Simulation summary

Ga diffusion along the Σ5 (210)[001] symmetric tilt grain boundary in fcc Rh by PBEsol (remark: the same calculation in r2SCAN missed its lab check) => activation energy for migration of the Ga–vacancy pair on Rh sites along [001] 1.27 eV, activation energy for migration of the Ga–vacancy pair on Rh sites along [1-20] 1.63 eV, Ga interstitial(cy) migration barrier along [001] 1.29 eV, Ga interstitial(cy) migration barrier along [1-20] 1.90 eV
MgO, Ga–Ga defect pair (Ga<sub>Mg</sub>–Ga<sub>Mg</sub>), ground-state configuration in each charge state by DD-r2SCAN (remark: not checked against measurements) => lowest eigenvalue of the elastic dipole tensor in charge state 0 (positive for lattice expansion) 11.3 eV, middle principal value of the elastic dipole tensor P<sub>ij</sub> at q = 0 (positive = expands the crystal) 14.0 eV, largest principal value of the elastic dipole tensor in charge state 0 (positive for lattice expansion) 15.9 eV
Ru(MeCp)2 adsorbed on Ru(0001) precovered with 10.1 H per nm², 1.59 nm² cell by optB88-vdW//rev-vdW-DF2 (remark: the same calculation in rev-vdW-DF2 missed its lab check on clean surfaces; the search may have missed a lower arrangement of the layer) => E<sub>ads</sub> (negative if bound) -1.11 eV, coverage-induced change in adsorption energy from the clean surface (positive if weaker) 0.15 eV
the reaction Hf(CH3O)(MeCp)2(NH2)* → Hf(MeCp)2(NH2)* + CH3O* on Hf/N-terminated HfN(100) by RPBE//rev-vdW-DF2 (remark: this method puts whole depositions too far uphill) => reaction energy at infinite separation of the adsorbed species 0.10 eV
vacancy-compensated Tb-doped HfO<sub>2</sub> (monoclinic, P21/c) with 18.8% Tb on cation sites and 4.69% vacancies on O sites, zero stress, one Hf<sub>26</sub>Tb<sub>6</sub>O<sub>61</sub> special quasirandom structure (SQS) by r2SCAN (remark: not checked against measurements; 4f levels left out) => calculated E<sub>g</sub> (counting any defect levels) 4.3 eV
amorphous indium gallium oxide with an atomic In:Ga ratio of 1:5, O atom (bonded to 3 Ga; 3.32 Å from the defect) at interstitial H (charge +1; as a hydroxyl; nearest metals Ga at 2.3 Å, Ga at 2.5 Å, Ga at 2.6 Å, Ga at 2.7 Å and Ga at 2.9 Å) by HSE06 on r2SCAN geometries (remark: such values missed their lab check; a learned potential made the glass) => nuclear quadrupole coupling constant C_Q of ¹⁷O 5.11 MHz
cubic AlAs in F-43m, no. 216, primary knock-on arsenic atom, PKA coordinated by 4 Al, 144-atom supercell, 0 K, recoil direction [0.32 -0.48 1], 26° from the direction to a bonded neighbor, impact parameter 1.1 Å with the Al atom 2.2 Å ahead, single trajectory, PKA energy 18.8 eV by r2SCAN molecular dynamics => PKA displacement at t = 6.19 fs 0.43 angstrom, PKA displacement at t = 7.87 fs 0.54 angstrom, PKA displacement at t = 13.22 fs 0.87 angstrom, PKA displacement at t = 19.52 fs 1.19 angstrom, PKA displacement at t = 26.78 fs 1.50 angstrom, PKA displacement at t = 41 fs 2.01 angstrom
gaseous AsOCl3, name: trichlorooxoarsenic by G0W0@ωB97X-D3(BJ)//ωB97X-D3(BJ) => binding energy of occupied level 1, counted from the highest, with levels of like energy grouped 11.6 eV, binding energy of occupied level 2, counted from the highest, with levels of like energy grouped 12.6 eV, binding energy of occupied level 3, counted from the highest, with levels of like energy grouped 12.9 eV, binding energy of occupied level 4, counted from the highest, with levels of like energy grouped 13.1 eV, binding energy of occupied level 5, counted from the highest, with levels of like energy grouped 13.6 eV, binding energy of occupied level 6, counted from the highest, with levels of like energy grouped 15.0 eV
F loss from AlF<sub>3</sub>* to give AlF<sub>2</sub>* and F* on the Al-terminated (110) facet of Al<sub>3</sub>Ta already carrying 8.6 C adatoms per nm², A = 1.4 nm² by harmonic transition-state theory on optB88-vdW//rev-vdW-DF2 (remark: the same calculation in rev-vdW-DF2 missed its lab check on clean surfaces' barriers; the layer has a lower arrangement that the search missed; the surface itself rearranges; counts from the reactant's rearranged layer; the top may be too high, as its layer is in a higher form than the reactant's; may include a further rebuilding of the surface; any barrier to entering the layer is left out) => log10(s<sub>r</sub>) at 300 °C, with s<sub>r</sub> the reactive sticking coefficient without blocking by the layer 0.0
fluorinated α-Al<sub>2</sub>O<sub>3</sub>(0001) with 10.2×10¹⁴ F/cm², reaction Al* + CH3CN(g) → Al(CH3CN)* at a top Al atom (originally bonded to 3 F and 3 O), rebuilt surface, 1.37 nm² simulation cell by rev-vdW-DF2//r2SCAN+rVV10 (remark: not checked against measurements; the surface has many rebuilt forms, and lower ones may exist) => ligand-uptake reaction energy -1.91 eV
anatase TiO<sub>2</sub>(001) with 4.7 terminal OH groups per nm², hydroxylated, etch step *Ti + *OH + HI(g) → *Ti-I + H2O(g) (HI turning OH into H2O), cell area 1.28 nm² by HSE06-D3(BJ)//r2SCAN+rVV10 (remark: not checked against measurements; a barrierless path may exist; a higher saddle may lie on the way; the saddle covers only a later part of the step; the saddle may be that of another motion) => activation energy from the initial state 0.25 eV, energy of the transition state relative to the isolated reactants -0.34 eV
gas-phase dissociative ionization e⁻ + FeCp2 → FeCp + Cp⁺ + 2 e⁻ by CCSD(T)//ωB97X-D3(BJ) (remark: not checked against measurements; a large triples correction; a ground state's spin is unsure) => thermodynamic threshold (T = 0 K) 13.36 eV